Formula, Symmetry, Method, Result
RuB2, Pmmn, r²SCAN, Bader partial charge averaged over Ru sites 0.17 e; Bader partial charge averaged over B sites -0.08 e
MgPbLi2Cl6, "R3, #146", r²SCAN, energy above the convex hull 42 meV per atom; crystal binding energy relative to isolated atoms 3.41 eV per atom; calculated density 3.35 g/cm3; ΔH_f (incl. SOC) -1.826 eV per atom
Chevrel-phase YMo6S8, R-3, r²SCAN, stiffness coefficient c11 131 GPa; stiffness coefficient c12 54.3 GPa; stiffness coefficient c13 70.5 GPa; stiffness coefficient c33 249 GPa; stiffness coefficient c44 56.6 GPa; stiffness coefficient c14 18.0 GPa
Zn5Rh2Y4, "P2/m, #10", r²SCAN, stiffness coefficient c11 124 GPa; stiffness coefficient c12 48.4 GPa; stiffness coefficient c13 54.1 GPa; stiffness coefficient c22 87.4 GPa; stiffness coefficient c23 64.1 GPa; stiffness coefficient c33 97.8 GPa
GaMnCl5, "C2/c, #15", r²SCAN+U+rVV10, mean atomic volume 25.9 Å^3/atom
C16H16N4O3, P-1, r²SCAN+rVV10, conduction-band effective mass 44.00 m₀
MoW6Ta5, "Immm, #71", r²SCAN, free-carrier plasma frequency 7.04 eV; r.m.s. Fermi speed 7.77 ×10⁵ m/s; ρλ 8.42 ×10⁻¹⁶ Ω m²; plasma frequency along the direction where it is lowest 6.80 eV; largest principal value of ω_p 7.46 eV; ρ × λ (best axis) 7.57 ×10⁻¹⁶ Ω m²
Eu2SrSbBr3, "P4/mmm, #123", r²SCAN+rVV10, lightness (L*) 52; CIE 1976 a* coordinate -2; yellowness (b*) 4; chroma (C*_ab) 4
ThSe, Pm-3m, r²SCAN, ⟨V_Bader⟩(Th) 24.6 Å^3; ⟨V_Bader⟩(Se) 24.6 Å^3
MnNiSb6, C2/m, r²SCAN, electron occupation of the 5p subshell per antimony atom 3.3; normalized first moment of the occupied Sb 5p projected density of states about E_F -3.33 eV
Ba3BO3Br3, "P-1, #2", r²SCAN+SOC, energy separation of the spin-split valence bands 0.00 meV; valence-band spin-splitting constant 0.00 eV Å; spin splitting Δ_CB 0.00 meV; CB spin-splitting coefficient α 0.00 eV Å
Sn2RuSc8, "Immm, #71", r²SCAN, logarithmic volume derivative of the magnetic moment 0.49; bulk modulus B 73.8 GPa
AgHfMgSc, "P4mm, #99", r²SCAN, unsigned quadrupole coupling constant (QCC) of Mg 1.99 MHz; position of the highest-frequency peak in the magnesium NQR spectrum 0.597 MHz; principal EFG component V_zz at the Hf site 6.59 ×10²¹ V/m²; Hf quadrupolar asymmetry parameter η_Q 0.00; unsigned quadrupole coupling constant (QCC) of Hf 537 MHz; position of the highest-frequency peak in the hafnium NQR spectrum 115 MHz
Pd2VSe4, C2/m, r²SCAN, free-carrier plasma frequency 2.70 eV; r.m.s. Fermi speed 3.29 ×10⁵ m/s; ρλ 24.4 ×10⁻¹⁶ Ω m²; plasma frequency along the direction where it is lowest 1.93 eV; largest principal value of ω_p 3.41 eV; ρ × λ (best axis) 15.4 ×10⁻¹⁶ Ω m²
ordered Ag2Te0.5S0.5, "Imma, #74", r²SCAN, imaginary part of the dielectric constant due to interband transitions at 3 eV 5.5; imaginary part of the dielectric constant due to interband transitions at 5 eV 8.4
AgBiO3, Cmmm, r²SCAN, Ag-4d N(E_F) per eV per Ag atom 0.21; Bi-6s N(E_F) per eV per Bi atom 0.14; Bi-6p N(E_F) per eV per Bi atom 0.024; O-2p N(E_F) per eV per O atom 0.22
Pa6P2Te3S, C2/m, r²SCAN+rVV10, 400–700 nm absorption cross section per volume of a sphere in water in the small-particle limit 14 μm²/μm³; 700–1350 nm absorption cross section per volume of a sphere in water in the small-particle limit 9.5 μm²/μm³
YLaTe3, "Pnma, #62", HSE06, calculated energy gap 0.61 eV
Al2NiS4, "P4122, #91", r²SCAN, electron effective mass for density of states calculations 5.7 m₀; 300 K effective density of conduction-band states N_C 3.4e+20 cm⁻³; separation between the lowest conduction band and the next one of the same spin 0.01 eV; effective mass of holes 1.7 m₀; hole density-of-states effective mass 3.8 m₀; valence band effective density of states N_v at 300 K 1.8e+20 cm⁻³
IrMoNb6, "Amm2, #38", r²SCAN, enthalpy of formation -0.26 eV per atom
Ga11BiBa2O20, "Cm, #8", r²SCAN shifted to the HSE06 gap, n_∞ 1.85; ε_∞ 3.41; index of refraction at 589 nm 1.88; optical birefringence (λ → ∞) 0.016; 589 nm birefringence 0.016; V-number 38
NpNi2K2Se4, "C2/m, #12", r²SCAN, net spin moment 0.11 Bohr magnetons per atom
V4SnSiC2, P-6m2, r²SCAN, enthalpy of formation -0.47 eV per atom
Bi2TiY6, "P-62m, #189", r²SCAN+rVV10, density of states at the Fermi level 0.72 per eV per atom